DFT results

With r²SCAN+rVV10, we obtain for the reaction MoCl5 → MoCl4* + Cl* at a full inhibitor layer of FC6H4NH2 (bound by FC6H4NH2 → C6H5NF* + ½ H2; 2.6 per nm²), less one molecule per cell, on bare Mo(110) (1.54 nm² cell) (remark: not checked against measurements) a saddle-point energy relative to the isolated reactants of -5.19 eV and an E(adsorbed products) − E(separated reactants) of -5.31 eV.

Calculations on the reaction [C4H9S]* + SiH(NMe2)3 → NMe2* + [C4H9S]SiH(NMe2)2 (SiH(NMe2)3 = tris(dimethylamino)silane) at a full inhibitor layer of butanethiol (bound by BuSH → C4H9S* + ½ H2; 6.1 per nm²), less one molecule per cell, on clean W(110) surface (cell footprint 1.48 nm²) with r²SCAN+rVV10 (remark: not checked against measurements; from a constrained structure, not a true saddle; the reference layer relaxed to a lower form) yield a saddle-point energy relative to the isolated reactants of 3.87 eV and a surface reaction barrier starting from the adsorbed state of 4.40 eV.

With rev-vdW-DF2//r²SCAN+rVV10, we obtain for the reaction O-H* + GaMe3 → O-GaMe2* + CH4 (GaMe3 = trimethylgallium) at a full inhibitor layer of aniline (bound by aniline + OH* → C6H6N* + H2O; 4.2 per nm²) on amorphous HfO$_2$ surface bearing 6.7 OH groups per nm² (cell footprint 1.19 nm²) (remark: not checked against measurements; one patch of a glass that a learned potential made) a saddle-point energy relative to the isolated reactants of 1.02 eV, a surface reaction barrier starting from the adsorbed state of 1.48 eV, a transition-state energy difference between the inhibited and uninhibited surfaces (inhibited − uninhibited, each at its best site) of 1.45 eV, an E(adsorbed products) − E(separated reactants) of -0.88 eV and a ΔE$_r$ for non-interacting reactants going to non-interacting products of -0.76 eV.

Calculations on the reaction [C8H17S]* + Ru(EtCp)2 → EtCp* + [C8H17S]Ru(EtCp) (Ru(EtCp)2 = bis(ethylcyclopentadienyl)ruthenium) at a full inhibitor layer of 1-octanethiol (bound by OctSH → C8H17S* + ½ H2; 5.6 per nm²) on bare TiN(100) (1.78 nm² cell) with rev-vdW-DF2//r²SCAN+rVV10 (remark: not checked against measurements; from a constrained structure, not a true saddle) yield a saddle-point energy relative to the isolated reactants of 13.03 eV.